zirconium germanate in I41/a, No. 88
functional: PBEsol
volumetric mass density: 6.058 g cm⁻³
average nearest-neighbor distance: 1.849 Å
lattice parameter a: 4.872 Å
lattice constant c: 10.53 Å
average bond length from Zr to its 8 closest atoms: 2.193 Å
experiment: a = 4.871, c = 10.57 Å (scheelite)

Ta3Al5 in P4/mmm, No. 123, neutral vacancy on the Ta sublattice (site 1 of 3), 32-site supercell
functional: LDA
density of states within about 0.4 eV of the Fermi energy: 0.525 states/eV per atom

SrEuSi3Ge in Imm2, No. 44
functional: r2SCAN
net magnetization: 1.14 μB/atom

L12 Au3Ag in Pm-3m, neutral Au vacancy, 32-atom cell, Ag-rich
functional: LDA
remark: doubtful: it includes the strain energy of another functional's geometry
defect formation enthalpy ΔH_f: 1.55 eV

wurtzite zinc sulphide in P63mc, No. 186, (10-10) surface, d_slab = 13.1 Å
functional: optB86b-vdW
E_vac − E_VBM: 6.09 eV
experiment: ZnS (phase not stated): ionisation energy = 7.5 eV

TiFeSb in F-43m, Nb substituting for Ti, 1 in 8
functional: RPBE
density of states within about 0.4 eV of the Fermi energy: 0.827 states/eV per atom
spin polarisation in the vicinity of the Fermi level: -64.91 %
net spin magnetisation per cell: 6.849 Bohr magnetons
largest local spin magnetic moment μ_spin: 1.272 Bohr magnetons

GeSi2 in I-4m2, No. 119, neutral vacancy on the Si sublattice (next to 4 Si), 30-site supercell
functional: PBEsol
mean outward displacement of first-shell atoms from the defect site: -0.400 Å
largest atomic shift in the host crystal: 0.410 Å

AlGaS2Te in Imm2, Bi substituting for Te (next to 2 Ga), 1 in 6
functional: AM05
remark: doubtful: it includes the strain energy of another functional's geometry
substitution energy E_sub: 1.25 eV

SnIrO4 in I41md
functional: PBE
remark: doubtful
density of states within about 0.4 eV of the Fermi energy: 0.403 states/eV per atom

Ru7Ir3 in P3m1, No. 156, substitutional Mn on the Ru site (site 6 of 7), 14.3% Mn-doped
functional: PW91
density of states within about 0.4 eV of the Fermi energy: 0.897 states/eV per atom

Sn2GeSeTe2 in P3m1
functional: HSE06@PBE
remark: doubtful: the step to a band edge, which was taken from another method's bands, may not hold here
computed minimum direct band gap: 0.196 eV

In4YGaAl6N12 in P1, No. 1
functional: PBEsol
computed energy gap: 1.60 eV

In4Ga2P3As3 in Cm, No. 8
functional: LDA
remark: doubtful: it includes the strain energy of another functional's geometry
ΔH_f: -0.23 eV per atom

bismuth antimonide in R3m, No. 160, (11-20) surface, d_slab = 6.6 Å
functional: PBE+D3(BJ)
computed minimum direct band gap: 0.265 eV

YSc2AlN4 in I4/mmm, No. 139
functional: PBEsol
computed energy gap: 0.29 eV

MgAl2N2 in R-3m, No. 166, (11-20) surface, d_slab = 4.5 Å
functional: HSE06
E_vac − E_VBM: 4.13 eV